First-principles data

Formula & Symmetry & Case & Functional & Remark & Result \\
\hline
H at the Au Σ11 (113) symmetric tilt GB with [1-10] tilt axis (fcc) & - & 1 solute atom per 0.71 nm² & RPBE & the same calculation in r2SCAN missed its lab check & E_seg,min (from a bulk Au interstitial site, negative if bound) -0.21 eV \\
ZrO2(-111) (monoclinic, clean surface) & - & surface Zr atom (bonded to 6 O, and to O of the adsorbate; 1.1 Å below the adsorbate-free surface's top heavy atom) beside intact adsorbed SiMe3(OMe), surface concentration Γ = 0.75 nm⁻² & HSE06 ΔSCF on r2SCAN+rVV10 geometries & its lab check passed, but had no case like this; at best metastable, as a reacted form is lower; less sure for a transition metal in a compound & Zr 3d5/2 CLS relative to the substrate component 0.31 eV \\
bare CoSi2(111), ending in a Si-Co-Si trilayer & - & ordered monolayer of the carboxylic acid C11H5F17O2 (R-COOH → RCOO* + ½ H2, R = 1H,1H,2H,2H-perfluorodecyl), grafting density 2.73 molecules/nm², 1 per simulation cell & rev-vdW-DF2 & this kind of calculation missed its lab check & monolayer thickness (top atom of the uncoated surface to top atom of the molecules, excluding H) 13.1 angstrom \\
amorphous multicomponent oxide with In, Ga and Zn cations in a mole ratio of 1:3:6 & - & O atom (bonded to 2 Ga and 1 Zn; 2.77 Å from the defect) at an O vacancy holding one H (charge +1; as H on metal; the missing O was bonded to 2 Ga and 2 Zn; nearest metals Zn at 1.8 Å, Ga at 1.9 Å, Ga at 2.4 Å, Zn at 2.4 Å and Ga at 3.5 Å) & r2SCAN & such values missed their lab check; a learned potential made the glass & oxygen-17 quadrupolar coupling C_Q 3.73 MHz; EFG asymmetry parameter η 0.74 \\
amorphous In-Ga-Zn oxide (In:Ga:Zn = 2:1:2) & - & Zn atom (bonded to 3 O; to 4 O without the defect; 1.68 Å from the defect) at an O vacancy with one H 3.5 Å away (charge -1; as H on metal; the missing O was bonded to 1 In, 1 Ga and 1 Zn; the metals nearest to the vacant site are Zn at 1.7 Å, In at 1.9 Å, In at 2.4 Å, Zn at 3.3 Å and In at 3.4 Å) & LAK on r2SCAN geometries & such values missed their lab check; a learned potential made the glass; it may ionize in a larger cell; metals trap two of the electrons, and in HSE06 such forms are almost never as stable as charge +1 & ⁶⁷Zn quadrupole coupling C_Q (eQV_zz/h) -20.9 MHz \\
a 3-atom Co cluster on α-cristobalite SiO2(101) with 4.9 Cl per nm² & - & lowest form found, unreacted with the surface & r2SCAN+rVV10 & this method missed its lab check; may include a change of the surface itself; rests on an intact structure that is metastable against reacting with the surface & E_bind per atom, free-atom reference (positive = stable) 1.79 eV \\
amorphous Ga-Zn oxide (Ga:Zn = 1:2) & - & 12 O atoms (those within 4 Å of the defect) at interstitial H (charge -1; as H on metal; nearest metals Zn at 1.7 Å, Zn at 1.7 Å, Zn at 2.6 Å, Ga at 2.7 Å and Zn at 2.7 Å) & r2SCAN & not checked against measurements; a learned potential made the glass; usually not the lowest form at this charge; without the cell's charged background, about 0.2 eV higher per unit of positive charge & average O 1s XPS binding-energy shift (initial-state approximation, referenced to the same atoms without the defect) -0.19 eV \\
cubic Ni & Fm-3m, No. 225 & tensile axis ∥ [211], all other σ_ij = 0 & PBEsol & past the first instability in PBEsol & transverse strain along [01-1] at 10% tensile strain -2.3 %; transverse strain along [01-1] at 12.5% tensile strain -2.7 %; transverse strain along [01-1] at 15% tensile strain -3.0 %; transverse strain along [01-1] at 17.5% tensile strain -3.3 %; transverse strain along [01-1] at 20% tensile strain -3.5 %; transverse strain along [01-1] at 22.5% tensile strain -3.8 % \\